Crystal	Case	Method	Remark	Result
dimerized Si₀.₅Ge₀.₅(100)-(2×1) with all dimer atoms singly capped by hydrogen	etch step (*GeH)(*Si)2SiF + HF(g) → (*GeH)(*Si)SiF2 + *SiH (HF breaking the Si-Si back bond), at the Si that starts bonded to F at 1.62, Si at 2.35, Si at 2.36 and Ge at 2.46 Å, whose 2.36 Å bond breaks, 1.22 nm² cell	transition-state theory on HSE06-D3(BJ)//r²SCAN+rVV10 with a ωB97M-V cluster correction	r2SCAN+rVV10 missed its lab check on barriers; one random arrangement of the alloy	log10 of the reaction rate per free site in s⁻¹ from the gas phase at 1 Torr and 25 °C -19.3; log10 of the reaction rate per free site in s⁻¹ from the gas phase at 1 Torr and 250 °C -9.7; log10 of the reaction rate per free site in s⁻¹ from the gas phase at 1 Torr and 600 °C -4.5; log₁₀ of the surface reaction rate constant k (s⁻¹) from the adsorbed state at 25 °C -15.2; log₁₀ of the surface reaction rate constant k (s⁻¹) from the adsorbed state at 250 °C -3.3; log₁₀ of the surface reaction rate constant k (s⁻¹) from the adsorbed state at 600 °C 3.0
a-SiO₂ (4.1 F/nm²)	etch step (*O)2SiF2 + CF4(g) → (*O)SiF3 + *OCF3 (CF4 breaking the Si-O back bond), at the Si that starts bonded to F at 1.56, F at 1.58, O at 1.60 and O at 1.61 Å, whose 1.61 Å bond breaks, 1.45 nm² cell	transition-state theory on HSE06-D3(BJ)//r²SCAN+rVV10 with a CCSD(T) cluster correction	r2SCAN+rVV10 missed its lab check on barriers; one patch of a glass that a learned potential made; one site of one small amorphous model; the surface is metastable, as it has a lower form	log10 of the reaction rate per free site in s⁻¹ from the gas phase at 1 Torr and 25 °C -55.4; log10 of the reaction rate per free site in s⁻¹ from the gas phase at 1 Torr and 250 °C -30.7; log10 of the reaction rate per free site in s⁻¹ from the gas phase at 1 Torr and 600 °C -17.4; log₁₀ of the surface reaction rate constant k (s⁻¹) from the adsorbed state at 25 °C -48.3; log₁₀ of the surface reaction rate constant k (s⁻¹) from the adsorbed state at 250 °C -22.6
(0001) surface of β-Si₃N₄ with 6.0 NH₂ nm⁻² and 6.0 NH nm⁻²	etch step (*N)2Si(OH)2 + H2O(g) → (*N)Si(OH)3 + *NH (H2O breaking the Si-N back bond; once the site has reacted with 1 H2O; the site also has a dative bond to *NH2), 1.50 nm² cell	transition-state theory on r²SCAN+rVV10	this method missed its lab check on barriers; a higher saddle may lie on the way; a lower path may exist	log10 of the reaction rate per free site (s⁻¹) from the gas at 1 Torr and 25 °C -8.2; log10 of the reaction rate per free site (s⁻¹) from the gas at 1 Torr and 250 °C -4.0; log10 of the reaction rate per free site (s⁻¹) from the gas at 1 Torr and 600 °C -1.6; log10 k (k in s⁻¹) at 25 °C, starting from the adsorbed state -6.9; log10 k (k in s⁻¹) at 250 °C, starting from the adsorbed state 1.1; log10 k (k in s⁻¹) at 600 °C, starting from the adsorbed state 5.3
bare tetragonal SrTiO3(001), SrO-ended	etch step CF3I(g) → CF3 (on 1 O and 2 Sr) + I (on 2 Sr) (CF3I breaking its C-I bond), 1.21 nm² cell	transition-state theory on rev-vdW-DF2//r²SCAN+rVV10	not checked against measurements	log10 of the reaction rate per free site (s⁻¹) from the gas at 1 Torr and 250 °C -6.0; log10 of the reaction rate per free site (s⁻¹) from the gas at 1 Torr and 600 °C -2.7; log10 k (k in s⁻¹) at 25 °C, starting from the adsorbed state -14.5; log10 k (k in s⁻¹) at 250 °C, starting from the adsorbed state -2.8; log10 k (k in s⁻¹) at 600 °C, starting from the adsorbed state 3.5
RuAl(110) at zero adsorbate coverage	etch step SF6(g) → F (on 1 Al) + SF5 (on 2 Ru), where the SF5 is held only through its F, with no bond from its S to the surface (SF6 breaking its S-F bond), 1.00 nm² cell	transition-state theory on RPBE//r²SCAN+rVV10	not checked against measurements; its electronic state is in doubt; r2SCAN+rVV10's magnetism here may be an artefact	log10 of the reaction rate per free site (s⁻¹) from the gas at 1 Torr and 25 °C -3.2; log10 of the reaction rate per free site (s⁻¹) from the gas at 1 Torr and 250 °C -0.1; log10 of the reaction rate per free site (s⁻¹) from the gas at 1 Torr and 600 °C 1.8
4H-SiC(0001), with one OH on each top Si atom	reaction O-H* + MoO2Cl2 → O-MoO2Cl* + HCl (first ligand exchange), 0.98 nm² cell	transition-state theory on RPBE//r²SCAN+rVV10	r2SCAN+rVV10 missed its lab check on barriers; a higher saddle may lie on the way; on the hexagonally stacked one of this polytype's two terraces	log10 of the reaction rate per free site in s⁻¹ from the gas at 1 Torr and 100 °C -22.0; log10 of the reaction rate per free site in s⁻¹ from the gas at 1 Torr and 200 °C -17.6; log10 of the reaction rate per free site in s⁻¹ from the gas at 1 Torr and 300 °C -14.6; log10 of the reaction rate per free site in s⁻¹ from the gas at 1 Torr and 400 °C -12.6
(110) face of silicon capped with hydrogen atoms	reaction SiCl2(g) + H* → SiHCl2* (insertion in a surface bond) at a surface Si atom, 1.25 nm² cell	transition-state theory on HSE06-D3(BJ)//r²SCAN+rVV10	not checked against measurements	log10 of the reaction rate per free site in s⁻¹ from the gas at 1 Torr and 400 °C 1.2; log10 of the reaction rate per free site in s⁻¹ from the gas at 1 Torr and 600 °C 1.3; log10 of the reaction rate per free site in s⁻¹ from the gas at 1 Torr and 800 °C 1.4; log10 of the reaction rate per free site in s⁻¹ from the gas at 1 Torr and 1000 °C 1.5; log10 k (s⁻¹) for barrier crossing from the adsorbed state, 400 °C 7.8; log10 k (s⁻¹) for barrier crossing from the adsorbed state, 600 °C 8.8
(2×1)-reconstructed Ge(100) carrying one Cl on every dimer atom	etch step (*Ge)2(*GeCl)GeCl + HCl(g) → (*Ge)2GeCl2 + *GeHCl (HCl breaking the Ge-Ge dimer bond), 1.28 nm² cell	transition-state theory on RPBE//r²SCAN+rVV10	r2SCAN+rVV10 missed its lab check on barriers	log10 of the reaction rate per free site (s⁻¹) from the gas at 1 Torr and 25 °C -30.8; log10 of the reaction rate per free site (s⁻¹) from the gas at 1 Torr and 250 °C -16.3; log10 of the reaction rate per free site (s⁻¹) from the gas at 1 Torr and 600 °C -8.4
clean Si(001)-2×1, with one As atom in the nearest like top site that isn't bonded to the site	reaction Si2H6(g) → Si2H5* + H* (dissociative adsorption) at the two atoms of one dimer (bare Si and bare Si), 2.36 nm² cell	transition-state theory on HSE06-D3(BJ)//r²SCAN+rVV10	r2SCAN+rVV10 missed its lab check on barriers	log10 of the reaction rate per free site in s⁻¹ from the gas at 1 Torr and 600 °C 4.2; log10 of the reaction rate per free site in s⁻¹ from the gas at 1 Torr and 800 °C 3.7; log10 of the reaction rate per free site in s⁻¹ from the gas at 1 Torr and 1000 °C 3.4; log10 k (s⁻¹) for barrier crossing from the adsorbed state, 400 °C 10.2; log10 k (s⁻¹) for barrier crossing from the adsorbed state, 600 °C 10.5; log10 k (s⁻¹) for barrier crossing from the adsorbed state, 800 °C 10.7
clean silicon (001) 2×1 surface with one tin atom in the nearest like top-layer site not bonded to the site	reaction SiH3CH3(g) → SiH2CH3* + H* (dissociative adsorption) at the two atoms of one dimer (bare Si and bare Si), 2.36 nm² cell	transition-state theory on rev-vdW-DF2//r²SCAN+rVV10	r2SCAN+rVV10 missed its lab check on barriers	log10 of the reaction rate per free site in s⁻¹ from the gas at 1 Torr and 400 °C 2.4; log10 of the reaction rate per free site in s⁻¹ from the gas at 1 Torr and 600 °C 2.3; log10 of the reaction rate per free site in s⁻¹ from the gas at 1 Torr and 800 °C 2.3; log10 of the reaction rate per free site in s⁻¹ from the gas at 1 Torr and 1000 °C 2.4; log10 k (s⁻¹) for barrier crossing from the adsorbed state, 400 °C 9.0; log10 k (s⁻¹) for barrier crossing from the adsorbed state, 600 °C 9.7
GaAs(100)-(2×2), ending in As dimers with one H each	etch step *AsH + HCl(g) → Cl (on 2 Ga) + *AsH-H (HCl splitting its H-Cl bond), 1.28 nm² cell	transition-state theory on rev-vdW-DF2//r²SCAN+rVV10	not checked against measurements	log10 of the reaction rate per free site (s⁻¹) from the gas at 1 Torr and 25 °C -4.6; log10 of the reaction rate per free site (s⁻¹) from the gas at 1 Torr and 250 °C -1.3; log10 of the reaction rate per free site (s⁻¹) from the gas at 1 Torr and 600 °C 0.6; log10 k (k in s⁻¹) at 25 °C, starting from the adsorbed state 0.3; log10 k (k in s⁻¹) at 250 °C, starting from the adsorbed state 5.4; log10 k (k in s⁻¹) at 600 °C, starting from the adsorbed state 8.2
clean InP(110)	reaction Zn(CH3)2(g) → ZnCH3* + CH3* (dissociative adsorption; ZnCH3 goes to the P atom and CH3 to the In atom) at two top atoms that surface each other across a trough (bare In and bare P), 1.47 nm² cell	transition-state theory on rev-vdW-DF2//r²SCAN+rVV10	r2SCAN+rVV10 missed its lab check on barriers	log10 of the reaction rate per free site in s⁻¹ from the gas at 1 Torr and 550 °C 4.5; log10 of the reaction rate per free site in s⁻¹ from the gas at 1 Torr and 700 °C 4.2; log10 k (s⁻¹) for barrier crossing from the adsorbed state, 400 °C 12.1; log10 k (s⁻¹) for barrier crossing from the adsorbed state, 550 °C 12.3
clean silicon (001) 2×1 surface with one gallium atom in the nearest like top-layer site not bonded to the site	reaction GeH4(g) → GeH3* + H* (dissociative adsorption) at the two atoms of one dimer (bare Si and bare Si), 2.36 nm² cell	transition-state theory on r²SCAN+rVV10	this method missed its lab check on barriers	log10 of the reaction rate per free site in s⁻¹ from the gas at 1 Torr and 400 °C 2.7; log10 of the reaction rate per free site in s⁻¹ from the gas at 1 Torr and 600 °C 2.8; log10 of the reaction rate per free site in s⁻¹ from the gas at 1 Torr and 800 °C 2.9; log10 of the reaction rate per free site in s⁻¹ from the gas at 1 Torr and 1000 °C 3.0; log10 k (s⁻¹) for barrier crossing from the adsorbed state, 400 °C 8.7; log10 k (s⁻¹) for barrier crossing from the adsorbed state, 600 °C 9.3